DFT results

compound, space group, theory, remark, net magnetic moment μ [μ_B/atom]
tetragonal V4CrB4, I4/mmm, r²SCAN, -, 0.00
monoclinic WSiO4, C2/m, HSE, -, 0.00
cubic ruthenium diantimonide, Pa-3, r2SCAN+rVV10, -, 0.00
monoclinic MgSnO, C2/m, r2SCAN+rVV10, -, 0.00
Pd6Sn2Ge, P-6, r²SCAN, -, 0.00
tetragonal Fe9Sn, I4/m, r²SCAN, -, 2.37
CaIn3Ge4, I-4m2, r²SCAN, -, 0.00
monoclinic W2O5I2, C2/c, r2SCANh, -, 0.00
orthorhombic CuZrSbO5, Cmc2_1, r2SCAN+rVV10, -, 0.00
ScFe, I4/mcm, GGA-PBEsol, the magnetic order is undecided, 0.38
orthorhombic Cu4SiTe4, P222_1, HSEsol, -, 0.00
KBiSe2, R-3m, r2SCAN+rVV10, -, 0.00
tetragonal Nb5Ga3, I4/mcm, GGA-PBEsol, -, 0.00
triclinic CuFeNbO6, P-1, r2SCAN+U, -, 0.00
Sr3La2As4, Cmcm, r²SCAN, -, 0.00
monoclinic Sc3B4C, C2, r²SCAN, -, 0.00